formula; symmetry; system; method; remark; result
sapphire (Al2O3); -; hafnium at the aluminum position, charge 0, spin 1/2, about C3 symmetry, nucleus: Al with 6 O at 1.82 to 1.99 Å, 2.91 Å from the atom with the most spin, mean of 3 alike; r²SCAN on HSE06 geometries; the sign means little, as η is near 1; quadrupole coupling eQVzz/h of ²⁷Al -2.42 MHz
wurtzite AlN; P63mc; interstitial carbon atom, charge 0, spin 1, about Cs symmetry, nucleus: Al with 4 N at 1.81 to 1.87 Å, 2.81 Å from the atom with the most spin; hybrid DFT (HSE06); the ground state is unsure; "quadrupole coupling eQVzz/h of ²⁷Al 6.46 MHz; field-gradient asymmetry η 0.51; net spin on the atom (in its Voronoi cell) 0.042 electrons; net s spin on the atom (in its PAW sphere) 0.009 electrons; net p spin on the atom (in its PAW sphere) 0.016 electrons; net d spin on the atom (in its PAW sphere) 0.012 electrons"